First-principles data

aqueous oxidation of the Ge-H bond of Ge(GeH3)3-H (a cluster model of germanium) by peracetic acid with HF, 3 additional explicit water molecules, 1 M preassociated etchant, single-step oxidation by ωB97M-V/SMD//B3LYP-D4 (remark: this method missed its lab check; B3LYP-D4 and ωB97M-V disagree, so the saddle may be misplaced; probably too high, as this functional overestimates saddles with a long O-O bond; ωB97M-V's barriers for Ge and SiGe are far above those from measured etch rates) => ΔG‡ at 25 °C (maximum rise in G from the reactants or any prior minimum) 117.0 kJ mol⁻¹, decadic logarithm of the Eyring–Polanyi rate per bond in s⁻¹ at 25 °C with the pre-formed etchant complex at 1 mol dm⁻³ -7.7
the aqueous cleavage of the Si-Si bond of Si(SiH3)(OH)2-SiH3 (a cluster model of silicon) by water, 6 further explicit waters, in pure water, an alternative to the lowest path found, associative path by ωB97M-V/C-PCM//B3LYP-D4 (remark: this method missed its lab check) => ΔG‡ at 25 °C (maximum rise in G from the reactants or any prior minimum) 93.8 kJ mol⁻¹
aqueous cleavage of the Si-Si bond of SiF3-SiH2CH3 (a cluster model of carbon-doped silicon) by water, neat H₂O, 3 added explicit H₂O, associative route other than the lowest-lying one located by PBE0-D3(BJ)/SMD//B3LYP-D4 (remark: this method missed its lab check; a structure keeps a stray imaginary mode) => ΔG‡ at 25 °C (maximum rise in G from the reactants or any prior minimum) 128.0 kJ mol⁻¹
cleavage of the Y–O bond by HCl in water for the YCl₂(H₂O)-OY(OH)₂(H₂O) cluster model of Y₂O₃, +3 explicit H2O, 1 M etchant in already associated form, alternative to the lowest route found, entering ligand binds the metal first by ωB97M-V/SMD//B3LYP-D4 (remark: this method missed its lab check; the metal has fewer neighbors than in many solids, so may react far more easily than its film; the metal may hold too few waters; ωB97M-V's barriers on metals are below measured ones; forms with a further bridge, which can be much lower, were left out) => ΔG‡ at 25 °C (maximum rise in G from the reactants or any prior minimum) 63.0 kJ mol⁻¹
OH⁻-mediated ring-opening rupture of the Si-Si bond SiH(OH)-SiH₂ in SiH(OH)(SiH₂)₅ in aqueous solution, a cluster model of a-Si, extra explicit waters: 3, etchant: 1 M, mechanism: associative by r²SCAN-D4/SMD//B3LYP-D4 (remark: this method missed its lab check) => ΔG‡ at 25 °C (maximum rise in G from the reactants or any prior minimum) 57.4 kJ mol⁻¹, lg(k/s⁻¹) per bond from Eyring theory at 25 °C and c(etchant) = 1 mol/L 2.7
neutral aqueous hydrolysis of Ge(OH)F₂–SiH₃ (a cluster mimicking SiGe) at the Ge–Si bond, neat H₂O, 3 added explicit H₂O, associative route other than the lowest-lying one located by LC-ωPBE-D3(BJ)/SMD//B3LYP-D4 (remark: this method missed its lab check; rough, as a constrained structure stands in for a saddle; ωB97M-V's barriers for Ge and SiGe are far above those from measured etch rates) => ΔG‡ at 25 °C (maximum rise in G from the reactants or any prior minimum) 203.3 kJ mol⁻¹
reaction Ge(GeH₃)(OH)₂-GeH₃ + H2O (Ge-Ge cleavage, aqueous, Ge cluster model), in neat water with 2 additional explicit waters, direct route without adduct formation by r²SCAN-D4/SMD//B3LYP-D4 (remark: this method missed its lab check; ωB97M-V's barriers for Ge and SiGe are far above those from measured etch rates) => ΔG‡ at 25 °C (maximum rise in G from the reactants or any prior minimum) 132.0 kJ mol⁻¹, log10(k_Eyring/s⁻¹) per bond at 25 °C in pure water -10.3
the aqueous cleavage of the Si-H bond of SiH(GeH3)2-H (a cluster model of SiGe) by OH⁻ with N(CH3)4⁺, 3 further explicit waters, etchant at 1 mol/L, its parts already together, associative path by LC-ωPBE-D3(BJ)/SMD//B3LYP-D4 (remark: this method missed its lab check; rough, as its top isn't a saddle) => ΔG‡ at 25 °C (maximum rise in G from the reactants or any prior minimum) 69.0 kJ mol⁻¹, decadic logarithm of the Eyring–Polanyi rate per bond in s⁻¹ at 25 °C with the pre-formed etchant complex at 1 mol dm⁻³ 0.7
H₃PO₄-mediated Si–N bond breaking with H₃O⁺ participation in the Si(NHSiH₃)₂(OH)-NHSiH₃ cluster model of SiN_x in aqueous media, 3 additional explicit water molecules, 1 M preassociated etchant, associative pathway by r²SCAN-D4/SMD//B3LYP-D4 (remark: this method missed its lab check; ωB97M-V's Si-N barriers are far below those from measured etch rates) => ΔG‡ at 25 °C (maximum rise in G from the reactants or any prior minimum) 49.9 kJ mol⁻¹, decadic logarithm of the Eyring–Polanyi rate per bond in s⁻¹ at 25 °C with the pre-formed etchant complex at 1 mol dm⁻³ 4.1
F⁻ attack on the germanium model cluster Ge(GeH₃)(OH)₂-GeH₃ with Ge–Ge bond rupture in aqueous solution, extra explicit waters: 2, etchant: 1 M, mechanism: associative by ωB97M-V/C-PCM//B3LYP-D4 (remark: this method missed its lab check; ωB97M-V's barriers for Ge and SiGe are far above those from measured etch rates) => ΔG‡ at 25 °C (maximum rise in G from the reactants or any prior minimum) 89.3 kJ mol⁻¹, lg(k/s⁻¹) per bond from Eyring theory at 25 °C and c(etchant) = 1 mol/L -2.8
aqueous cleavage of the Si-O bond of Si-OH at a corner of the cage Si4O6, whose other corners bear H (a cluster model of SiO2) by F⁻, extra explicit waters: 3, etchant: 1 M, mechanism: associative, path: alternative to the lowest found by ωB97M-V/C-PCM//B3LYP-D4 (remark: this method missed its lab check) => ΔG‡ at 25 °C (maximum rise in G from the reactants or any prior minimum) 117.3 kJ mol⁻¹
cleavage of the Ga–Sb bond by HF in water for the Ga(OH)₂(H₂O)-SbH₂ cluster model of GaSb, with 3 more explicit water molecules and 1 mol dm⁻³ etchant, entering group attaches to the metal first, not the most favourable route found by LC-ωPBE-D3(BJ)/SMD//B3LYP-D4 (remark: this method missed its lab check; the metal has fewer neighbors than in many solids, so may react far more easily than its film; the metal may hold too few waters; ωB97M-V's barriers on metals are below measured ones) => ΔG‡ at 25 °C (maximum rise in G from the reactants or any prior minimum) 93.4 kJ mol⁻¹